First-principles data

Calculations on a HfZrCN(11-20) slab (P3m1) (4.8 Å film) with DFT (PBE) yield a density of states within about 0.2 eV of the Fermi level of 0.593 states/eV per atom. With r2SCAN meta-GGA, we obtain for Ag4Al (R-3m) a density of states within about 0.2 eV of the Fermi level of 0.270 states/eV per atom.